- SiH2(NEt2)2 adsorbed on amorphous InGaZnO4 with 6.9 OH per nm², coverage 0.43 per nm², reacted: SiC8H23N2 (with H from the surface, on Ga and O): r²SCAN+rVV10 (remark: not checked against measurements; one small patch, and a learned potential made the glass; the surface is metastable, as it has a lower form; other products may be lower) reactive adsorption energy from the gas (negative if exothermic) -2.18 eV
- elementary step CH<sub>2</sub>N* → CH<sub>2</sub>* + N* on Si-terminated MoSi<sub>2</sub>(10-11) (hexagonal phase): RPBE//rev-vdW-DF2 activation barrier from the adsorbed reactant 0.86 eV
- diamond cubic Si (space group Fd-3m), vacancy of Si next to a vacancy of Si, in its lowest form at each charge: DFT-HSE06 (remark: the spin is unsure) lowest principal value of the elastic dipole (positive if it expands the crystal) (charge -1, Fermi level at the valence band top) -29.3 eV, middle principal value of the elastic dipole (positive if it expands the crystal) (charge -1, Fermi level at the valence band top) -12.4 eV, highest principal value of the elastic dipole (positive if it expands the crystal) (charge -1, Fermi level at the valence band top) -8.0 eV
- dissociation of adsorbed CHCHCHCHC into adsorbed CHCHCHCH and adsorbed atomic carbon on the Si-terminated (111) surface of C54 TiSi<sub>2</sub>: r²SCAN+rVV10//rev-vdW-DF2 (remark: not checked against measurements; the surface itself rearranges) reaction energy (each species adsorbed separately) 0.16 eV
- HfCl<sub>2</sub>* → HfCl* + Cl* on Si-terminated HfSi(210) (b < c < a): rev-vdW-DF2 (remark: this method missed its lab check) activation barrier from the adsorbed reactant 1.35 eV
- pair of neutral Ca and V atoms in vacuum, lowest electronic state found, spin-unrestricted: scalar-relativistic r²SCAN net number of unpaired spins (0.2 Å apart) 1, net number of unpaired spins (0.25 Å apart) 1, net number of unpaired spins (0.3 Å apart) 1, net number of unpaired spins (0.35 Å apart) 1, net number of unpaired spins (0.4 Å apart) 1, net number of unpaired spins (0.45 Å apart) 1
- hexagonal BN, Vac<sub>B</sub> center, at the measured lattice, charge -1, spin 1, about D3h symmetry, nucleus: B with 3 N at 1.44 to 1.45 Å, 2.81 Å from the atom with the most spin, mean of 3 alike: DFT-HSE06 (remark: in a test radical the isotropic part was over 25% off the all-electron value) isotropic ¹¹B hyperfine coupling a -0.91 MHz, axial ¹¹B hyperfine coupling b (A∥ = a + 2b) 0.53 MHz
- the reaction AlF2* → AlF* + F* on Ir(111): optB88-vdW//rev-vdW-DF2 (remark: the same calculation in rev-vdW-DF2 missed its lab check) activation barrier from the adsorbed reactant 1.29 eV